Formula, Symmetry, System, Theory, Remark, Surface energy [J/m2], measured
Zr2CN(110) surface, "P4/mmm, no. 123", film thickness 9.2 Å, r2SCAN, -, 1.6, -
AlGa2As2Sb(100) surface, "I-4m2, no. 119", film thickness 6.3 Å, MS2, doubtful: it includes the strain energy of another functional's geometry, 0.7, -
fcc Ti(001) surface, -, film thickness 16.2 Å, PBEsol, -, 1.8, Ti (P63/mmc): mean surface energy 1.7 J/m²
Pb2PF(11-20) surface, "R-3m, no. 166", film thickness 8.3 Å, LDA, doubtful: it includes the strain energy of another functional's geometry, 0.5, -